First-principles data

Within DD-PBE0 on HSE06 geometries, an yttrium interstitial (Y_{i}) in diamond cubic silicon [#227] (charge 0, spin 3/2, about Td symmetry, nucleus: Si with 4 Si at 2.30 to 2.35 Å, 4.86 Å from the atom with the most spin, mean of 4 alike) (remark: the ground state is unsure; probably depends on the cell's size) is found to have a N↑ − N↓ in the atom's Voronoi cell of 0.014 electrons.